Calculated properties

## H-passivated AlN(0001), neutral Sc atom on Al's site, 75% H coverage of the top-layer atoms, lateral cell area 1.00 nm²
HSE06-D3(BJ)//r2SCAN+rVV10 results
remark: r2SCAN+rVV10 missed its lab check; includes a rearrangement of the surface
segregation energy to a covered site of the outermost atomic layer from the fifth (negative values favor segregation): -1.05 eV
surface segregation energy from the fifth atomic layer to a threefold site (negative if favourable): -1.03 eV
third-atomic-layer segregation energy referenced to the fifth atomic layer (negative if exothermic): 0.15 eV

## GaN(0001) with three Cl for every four top Ga atoms, ligand transfer Cl* + Zn(C2H5)2 → C2H5* + ZnCl(C2H5), which hands C2H5 to a top Ga atom (originally bonded to 3 N and 2 Cl), 1.05 nm^2 surface supercell
RPBE//r2SCAN+rVV10 results
remark: not checked against measurements; other bonds change too; the polar slab has an unscreened field
reaction energy from the separated reactants to the separated products: -0.02 eV
energy to desorb the gaseous product: -1.20 eV

## reaction [Sc(H3SiO4)(H2O)5]²⁺ + H3SiO4⁻ ⇌ [Sc(H3SiO4)2(H2O)4]⁺ + H2O in aqueous solution, ligand, in any protonation state: silicate
LC-ωPBE-D3(BJ)/SMD//B3LYP-D4 with no outer waters results
remark: the same calculation in ωB97M-V/SMD missed its lab check; the method's mean absolute error on like measurements is 10.4 log units
base-10 logarithm of the binding constant K at 25 °C: 15.7

## OH-functionalized amorphous SiO2 at 4.1 OH/nm², etch step (*O)3SiF + HCl(g) + NH3(g) → (*O)2SiClF + *OH + NH3(g) (HCl breaking the Si-O back bond, with NH3 as the proton's relay), at the Si atom initially bonded to one F (1.58 Å) and three O (1.60, 1.61, 1.63 Å), 1.63 Å bond cleaved, 1.45 nm² surface cell
transition-state theory on rev-vdW-DF2//r2SCAN+rVV10 results
remark: r2SCAN+rVV10 missed its lab check on barriers; a higher saddle may lie on the way; a proton is already shared or passed in the adsorbed state; one patch of a glass that a learned potential made; one site of one small amorphous model; the reference surface relaxed to a lower form; the saddle covers only a later part of the step; the surface is metastable, as it has a lower form
log10(k/s⁻¹) for barrier crossing from the adsorbed state at 25 °C: -9.9
log10(k/s⁻¹) for barrier crossing from the adsorbed state at 250 °C: -0.2
log10(k/s⁻¹) for barrier crossing from the adsorbed state at 600 °C: 5.0

## near-interface V_O, amorphous Al2O3 on 1L WSe2, distance to interface 2 = 2.1 Å, in a-Al2O3, Al coordination number 3
HSE06+D3(BJ) results
remark: one site in one model
spin-only total magnetic moment of the supercell, charge state +1: 1 μ_B
closest Al–Al distance across the vacancy at charge +1: 3.12 angstrom
Hirshfeld spin population of the most spin-polarized atom, Al, charge state +1: 0.37 μ_B

## unsupported (001) nanosheet comprising 6 cationic layers of orthorhombic Pca21-Hf0.5Zr0.5O2, polar along c, Hf and Zr alternating plane by plane, 1×2 supercell, 2 OH⁻ added to the positive end and 2 H⁺ added to the negative end of the polarization, 2 Dy replacing Hf and 1 missing O per 53 Å² cell, dopants placed in the outermost cation layer at the positive end
r2SCAN+rVV10 results
remark: not checked against measurements; includes a lasting rearrangement of the host; sensitive to the arrangement of H
vacuum-level step change ΔΔE_vac (doped minus undoped, positive minus negative side of the polarisation): -0.19 eV

## m-ZrO2, La–F defect pair (La_Zr–F_O), charge +1, spin 1/2, on the O site with 3 Zr at a mean 2.09 Å, about C1 symmetry, nucleus: Zr with 7 O at 2.03 to 2.32 Å, 3.95 Å from the atom with the most spin
PBEsol on HSE06 geometries results
remark: a lower, rearranged state exists; the isotropic part lacks core polarization
⁹¹Zr dipolar hyperfine term T (A∥ = a_iso + 2T): -4.16 MHz

## monoclinic HfO2(001) on amorphous SiO2, Si atom (bonded to 4 O at 1.57 to 1.75 Å; 2.6 Å from the defect's centre; 1.1 Å into the amorphous SiO2 from the interface) at an O vacancy (charge +2; 1.9 Å into the amorphous SiO2 from the interface) in a stack
HSE06 ΔSCF results
remark: atoms' shifts narrowly missed their lab check; one small model of the interface; includes a wider rearrangement of the stack; the frozen core made Si's shifts 12% too large in test molecules
ΔEB(Si 2p) relative to the same atom in the defect-free system: 1.35 eV

## InGaZnO4, PKA on the O sublattice, layered Ga/Zn-ordered structure (b < a < c), 2 Ga + 2 Zn bonded neighbours, 182-atom box, T = 0 K, kick [-0.03 -1 -0.16], 44° off the nearest bond direction, miss distance 0.7 Å to the Ga atom 3.9 Å ahead, single 17.2 eV run
PBEsol on r2SCAN geometries results
remark: not checked against measurements
excess energy of the relaxed damaged cell over the undamaged cell: 5.49 eV

## a-InGaZnO (In:Ga:Zn = 3:2:1), metal with a share of the trapped electrons at an O vacancy holding one H (charge -1; with two electrons trapped on metals)
LAK on r2SCAN geometries results
remark: such values missed their lab check, which had only other elements; a learned potential made the glass; most sites may ionize in a larger cell; some sites include a lasting rearrangement of the glass; most sites are probably less stable than at charge +1
mean absolute ¹¹⁵In NQCC (C_Q) for 39 sites occupied by In: 257 MHz
¹¹⁵In quadrupole coupling e²qQ/h (C_Q), smallest magnitude among 39 sites occupied by In: 125 MHz
¹¹⁵In nuclear quadrupole coupling constant C_Q (absolute value, maximum over 39 indium sites): 429 MHz
1σ dispersion in the magnitude of C_Q (e²qQ/h) for ¹¹⁵In over 39 indium sites: 83 MHz
unsigned ¹¹⁵In QCC (C_Q), avg. of the 10 sites with In–O CN of 3: 327 MHz
unsigned ¹¹⁵In QCC (C_Q), avg. of the 14 sites with In–O CN of 4: 257 MHz

## In2O3 with an amorphous structure, In atom (bonded to 5 O; to 6 O without the defect; 2.25 Å from the defect) at an O vacancy (charge +2; the missing O was bonded to 3 In; nearest metals In at 2.3 Å, In at 2.3 Å, In at 2.6 Å, In at 3.0 Å and In at 3.5 Å)
LAK on r2SCAN geometries results
remark: such values missed their lab check, which had only other elements; a learned potential made the glass; includes a lasting rearrangement of the glass
¹¹⁵In quadrupole coupling C_Q (eQV_zz/h): 308 MHz

## monoclinic HfO2(001) after amination, bearing bridging NH2 at 3.8 nm⁻² and bridging OH at 3.8 nm⁻², band of the symmetric Hf-N stretch of NH bonded to two Hf and Mo (mixed with the antisymmetric Hf-O stretch of O bonded to two Hf and Mo; one mode per cell) at the reacting site after the step N-H* + MoO2Cl2 → N-MoO2Cl* + HCl, supercell cross-section 1.1 nm²
DFT-PBEsol results
remark: not checked against measurements; the product may have lower forms; less sure, as it couples to atoms that were held
infrared intensity per cell for polarization perpendicular to the surface: 0.6 km/mol

## AlCl3I* → AlCl2I* + Cl* step on the (001) face of Al/Cu-terminated η2-CuAl, indexed with b < c < a
r2SCAN+rVV10//rev-vdW-DF2 results
remark: the same calculation in rev-vdW-DF2 missed its lab check
activation barrier relative to the adsorbed reactant: 0.01 eV

## capacitor at V = 0 (film: wurtzite Al0.86Sc0.14N (0001), both electrodes: TaN (111) with Ta termination), abrupt single-domain model, film of 8 cation layers, zigzag-chain ordering of the minority cation, NaCl-type TaN coherently strained to the film, at the interface where P points from the film into the electrode
r2SCAN+rVV10 results
remark: not checked against measurements; an electrode reconstructed
number of contacts from film Al to electrode Ta, normalized by interface area: 16.4 per nm²
minimum d(Al–Ta) across the interface (film Al, electrode Ta): 2.84 angstrom
average Al(film)–Ta(electrode) contact distance: 3.04 angstrom
number of contacts from film Sc to electrode Ta, normalized by interface area: 4.9 per nm²
minimum d(Sc–Ta) across the interface (film Sc, electrode Ta): 2.95 angstrom
average Sc(film)–Ta(electrode) contact distance: 3.26 angstrom

## thermal ALD, NiCp2/O2/NH3, Ni on Ni(111), doses: 10 Pa for 2 s then 100 Pa for 10 s then 100 Pa for 10 s, with 5 s purges
a mean-field microkinetic model on optB88-vdW//rev-vdW-DF2 (worse than guessing on published processes) results
remark: this model missed its lab check; the model has no sink for the precursor's carbon, so any that stays limits growth; saturation is unsure, as dense layers rebuild the surface; self-limited growth
net growth per cycle (GPC) of Ni at 300 °C: 2.0 atoms/nm²
net growth per cycle (GPC) of Ni at 400 °C: 2.1 atoms/nm²

## a-Ga-Zn-O (cation ratio Ga:Zn = 5:1), O vacancy holding two H (charge 0)
DFT (r2SCAN) results
remark: not checked against measurements; a learned potential made the glass; with the core hole its sign may differ; some sites include a lasting rearrangement of the glass
O 1s core-level shift ΔEB in the initial-state approximation, averaged over all O within 4 Å of the defect and referenced to those atoms without the defect (mean value for 8 sites): -0.03 eV
O 1s core-level shift ΔEB in the initial-state approximation, averaged over all O within 4 Å of the defect and referenced to those atoms without the defect (lowest value among 8 sites): -0.10 eV
O 1s core-level shift ΔEB in the initial-state approximation, averaged over all O within 4 Å of the defect and referenced to those atoms without the defect (highest value among 8 sites): 0.04 eV
1σ scatter in the initial-state O 1s XPS binding-energy shift among 8 sites, each averaged over the O within 4 Å of the defect, relative to the same atoms without it: 0.05 eV

## 4H-SiC slab with a bare (11-20) face, surface Si atom (bonded to 3 C, and to O of the adsorbate; 0.1 Å above the adsorbate-free surface's top heavy atom) beside reacted H2O (split into OH (on Si) and H (on C)), adsorbate coverage of 0.93 per nm²
r2SCAN ΔSCF on r2SCAN+rVV10 geometries results
remark: other products may be lower
Si 2p3/2 BE (vs. E_vac of the adsorbate-free surface, one-point calibration to experiment): 105.34 eV
silicon 2p3/2 core-electron binding energy shift (ΔCEBE) from the same level in the substrate: -0.19 eV
initial-state component of the Si 2p3/2 binding energy shift with respect to the substrate line: -0.58 eV
final-state (screening) contribution to the Si 2p3/2 binding energy shift from the substrate line: 0.39 eV

## CH3N(CH3)CH2CHN(CH3)CH3 adsorbed on Co/Si-terminated CoSi2(110)
rev-vdW-DF2 results
shortest N-Si distance (adsorbate N, surface Si): 2.12 angstrom
shortest C-Si distance (adsorbate C, surface Si): 1.96 angstrom
shortest N-Co distance (adsorbate N, surface Co): 2.25 angstrom
maximum C–N bond distance in the adsorbate: 1.49 angstrom
length of the C–C bond in the adsorbed state: 1.53 angstrom

## β-Ga2O3, Li–F defect pair (Li_Ga–F_O), charge 0, spin 1/2, on the Ga site with 4 O at a mean 1.84 Å and the O site with 3 Ga at a mean 1.91 Å, about C1 symmetry, nucleus: Ga with 4 O at 1.82 to 1.86 Å, 3.31 Å from the atom with the most spin
PBEsol on HSE06 geometries results
nuclear quadrupole coupling constant (NQCC) of gallium-69: 16.3 MHz
site spin magnetisation (Voronoi-cell integration): -0.001 electrons

## ZnSe (F-43m) at a substitutional I doping level of 6.9×10²⁰ cm⁻³ (Se-site dopant fraction x = 3.12%), regularly spaced neutral dopants, constrained to the pristine r2SCAN cell, no SO coupling
LAK on r2SCAN geometries results
remark: not checked against measurements
penetration of the Fermi level into the rigid conduction band of the undoped host filled with as many electrons: 1.073 eV
DOS(EF) of the pristine host under equivalent rigid-band electron doping: 2.2e+21 per eV per cm³

## short-circuited Pt(111)/Hf0.5Zr0.5O2(111)/Pt(111) capacitor with the film in the ferroelectric Pca2_1 phase, 6 cation planes thick, ordered alloy, fcc Pt strained to fit the film, abrupt single-domain model, polarization counted from cubic fluorite, with Nb in place of all the outermost cations and 1/2 O added for each outermost cation at its top interface, polarized toward the top interface
TASK on r2SCAN+rVV10 geometries results
remark: the same calculation in HSE06 missed its lab check; an electrode reconstructed; rough, as the potential in the film isn't linear; the film became distorted at an interface
electron barrier height for polarization directed away from the interface: 2.96 eV
electron barrier height for polarization directed toward the interface: 2.37 eV
Φp (P pointing away from the interface): 2.41 eV
depth of the valence-band maximum below the electrode Fermi level (P toward the interface): 2.99 eV

## the transition state of the gas-phase protolysis Al(CH3)(NH2)Cl + NH3 → Al(NH2)2Cl + CH4, singlet path
ωB97X-D3(BJ) results
magnitude of the imaginary wavenumber: 1502 1/cm
d(Al–H) of the additional bond between the reactants: 1.80 angstrom
Mayer bond order of the extra aluminum–hydrogen bond connecting the two reactant fragments: 0.18
net charge of the first reactant fragment from Hirshfeld population analysis: -0.05 e

## decomposition of adsorbed Zn(C2H5)Cl to adsorbed ZnCl and adsorbed C2H5 on the Ir(111) surface
rev-vdW-DF2 results
breaking Zn-C bond distance at the TS: 2.09 angstrom
magnitude of the TS imaginary frequency with the slab atoms held fixed: 122 1/cm
Q_ads^TS (Bader, net): 0.09 e
change in forward activation energy on including zero-point energy: -0.03 eV

## HfZrO4 (Pc), C on O's site next to Y on Zr's site, polar orthorhombic phase, Hf and Zr in alternate (001) planes, charge 0, spin 1/2, on the O site with 2 Hf and 1 Zr at a mean 2.11 Å, about C1 symmetry, nucleus: O with 1 C at 1.42 Å, 2 Hf at 2.10 to 2.88 Å and 1 Zr at 2.19 Å, 1.42 Å from the atom with the most spin
DD-PBE0 on HSE06 geometries results
remark: this charge is never the stable one
¹⁷O isotropic hyperfine coupling constant: -13.6 MHz
¹⁷O anisotropic hfi parameter (A∥ − a)/2: -23.1 MHz
quadrupolar coupling constant χ of oxygen-17: -6.81 MHz
site spin magnetisation (Voronoi-cell integration): 0.134 electrons